Computed values

compound & symmetry & functional & result \\
\hline
BaAlSn3 & Cmcm & r2SCAN & imaginary part of the dielectric constant due to interband transitions at 0.5 eV 61; imaginary part of the dielectric constant due to interband transitions at 0.75 eV 22; imaginary part of the dielectric constant due to interband transitions at 1 eV 16; imaginary part of the dielectric constant due to interband transitions at 1.25 eV 17; imaginary part of the dielectric constant due to interband transitions at 1.5 eV 18; imaginary part of the dielectric constant due to interband transitions at 2 eV 22 \\
La$_{2}$Ni$_{2}$Zn & P4/mbm, tetragonal & r2SCAN & imaginary part of the dielectric constant due to interband transitions at 0.5 eV 77; imaginary part of the dielectric constant due to interband transitions at 0.75 eV 58; imaginary part of the dielectric constant due to interband transitions at 1 eV 51; imaginary part of the dielectric constant due to interband transitions at 1.25 eV 30; imaginary part of the dielectric constant due to interband transitions at 1.5 eV 29; imaginary part of the dielectric constant due to interband transitions at 2 eV 21 \\
TiCuIn & P63/mmc & r2SCAN & imaginary part of the dielectric constant due to interband transitions at 3 eV 8.5; imaginary part of the dielectric constant due to interband transitions at 5 eV 12 \\
tetragonal Al8 Ce1 Fe4 & I4/mmm & r2SCAN & imaginary part of the dielectric constant due to interband transitions at 0.5 eV 53; imaginary part of the dielectric constant due to interband transitions at 0.75 eV 49; imaginary part of the dielectric constant due to interband transitions at 1 eV 46; imaginary part of the dielectric constant due to interband transitions at 1.25 eV 36; imaginary part of the dielectric constant due to interband transitions at 1.5 eV 28; imaginary part of the dielectric constant due to interband transitions at 2 eV 23 \\
Ba$_{3}$ZnGa & Cmcm, orthorhombic & r2SCAN+rVV10 & imaginary part of the dielectric constant due to interband transitions at 3 eV 4.4; imaginary part of the dielectric constant due to interband transitions at 5 eV 3.1 \\
Ca$_{3}$Cu$_{3}$Ga$_{8}$ & C2/m, monoclinic & r2SCAN & imaginary part of the dielectric constant due to interband transitions at 3 eV 12; imaginary part of the dielectric constant due to interband transitions at 5 eV 6.0 \\
SrCdGa$_{3}$ & I$\bar{4}$m2, tetragonal & r2SCAN & imaginary part of the dielectric constant due to interband transitions at 0.5 eV 36; imaginary part of the dielectric constant due to interband transitions at 0.75 eV 25; imaginary part of the dielectric constant due to interband transitions at 1 eV 20; imaginary part of the dielectric constant due to interband transitions at 1.25 eV 22; imaginary part of the dielectric constant due to interband transitions at 1.5 eV 20; imaginary part of the dielectric constant due to interband transitions at 2 eV 34 \\
SrPtSn & C2/m, monoclinic & r2SCAN & imaginary part of the dielectric constant due to interband transitions at 3 eV 7.1; imaginary part of the dielectric constant due to interband transitions at 5 eV 5.9 \\
FeIr$_{5}$Al$_{4}$ & P4/mmm, tetragonal & r2SCAN & imaginary part of the dielectric constant due to interband transitions at 3 eV 16; imaginary part of the dielectric constant due to interband transitions at 5 eV 8.4 \\
Sc$_{4}$PtZnGa$_{2}$ & R$\bar{3}$m, rhombohedral & r2SCAN & imaginary part of the dielectric constant due to interband transitions at 3 eV 13; imaginary part of the dielectric constant due to interband transitions at 5 eV 10 \\
WFeNi$_{2}$ & I4/mmm, tetragonal & r2SCAN & imaginary part of the dielectric constant due to interband transitions at 0.5 eV 56; imaginary part of the dielectric constant due to interband transitions at 0.75 eV 44; imaginary part of the dielectric constant due to interband transitions at 1 eV 35; imaginary part of the dielectric constant due to interband transitions at 1.25 eV 29; imaginary part of the dielectric constant due to interband transitions at 1.5 eV 28; imaginary part of the dielectric constant due to interband transitions at 2 eV 30 \\
Ba$_{3}$Al$_{2}$Sn$_{2}$ & Immm, orthorhombic & r2SCAN & imaginary part of the dielectric constant due to interband transitions at 0.5 eV 3.7; imaginary part of the dielectric constant due to interband transitions at 0.75 eV 8.0; imaginary part of the dielectric constant due to interband transitions at 1 eV 10; imaginary part of the dielectric constant due to interband transitions at 1.25 eV 11; imaginary part of the dielectric constant due to interband transitions at 1.5 eV 12; imaginary part of the dielectric constant due to interband transitions at 2 eV 14 \\
Sr$_{2}$IrSn$_{6}$ & Amm2, orthorhombic & r2SCAN & imaginary part of the dielectric constant due to interband transitions at 3 eV 11; imaginary part of the dielectric constant due to interband transitions at 5 eV 7.4 \\
ordered Ta$_{1.5}$Nb$_{0.5}$InC & P3m1, trigonal & r2SCAN & imaginary part of the dielectric constant due to interband transitions at 0.5 eV 22; imaginary part of the dielectric constant due to interband transitions at 0.75 eV 24; imaginary part of the dielectric constant due to interband transitions at 1 eV 34; imaginary part of the dielectric constant due to interband transitions at 1.25 eV 28; imaginary part of the dielectric constant due to interband transitions at 1.5 eV 16; imaginary part of the dielectric constant due to interband transitions at 2 eV 15 \\
Pt2SbS4 & I41/a & r2SCAN & imaginary part of the dielectric constant due to interband transitions at 3 eV 20; imaginary part of the dielectric constant due to interband transitions at 5 eV 9.0 \\
Ti4N & Pm-3m & r2SCAN & imaginary part of the dielectric constant due to interband transitions at 0.5 eV 80; imaginary part of the dielectric constant due to interband transitions at 0.75 eV 41; imaginary part of the dielectric constant due to interband transitions at 1 eV 32; imaginary part of the dielectric constant due to interband transitions at 1.25 eV 29; imaginary part of the dielectric constant due to interband transitions at 1.5 eV 21; imaginary part of the dielectric constant due to interband transitions at 2 eV 19 \\